First-principles data

Within r2SCAN+rVV10, BaMnZnP [P4/nmm] is found to have an average volume per atom of 23.8 Å^3/atom.

Cs2CuBrCl6 [No. 139] was studied in r2SCAN+rVV10, where its average volume per atom equals 29.4 Å^3/atom.

Within DFT (r2SCAN), La3Ni2In4 [No. 12] is found to have an average volume per atom of 25.2 Å^3/atom.

Rb2NaPuOF5 [No. 107] was studied in DFT (r2SCAN), where its average volume per atom equals 17.8 Å^3/atom.

YRh5SnP2 [No. 123] was studied in DFT (r2SCAN), where its average volume per atom equals 15.4 Å^3/atom.

Within r2SCAN+rVV10, La2SbTe3 [No. 129] is found to have an average volume per atom of 31.4 Å^3/atom.

La3ZnGa2 [No. 123] was studied in DFT (r2SCAN), where its average volume per atom equals 26.8 Å^3/atom.

CaFe(SO4)2 [C2/m] was studied in r2SCAN+U, where its average volume per atom equals 12.7 Å^3/atom.

Within DFT (r2SCAN), Cs3Sr2PuO6 [No. 12] is found to have an average volume per atom of 20.1 Å^3/atom.

Within DFT (r2SCAN), BaIrAl2 [No. 160] is found to have an average volume per atom of 25.0 Å^3/atom.

Within DFT (r2SCAN), Mn2FeB2 [No. 65] is found to have an average volume per atom of 9.1 Å^3/atom.

Cs2AgAl3F12 [No. 166] was studied in DFT (r2SCAN), where its average volume per atom equals 14.7 Å^3/atom.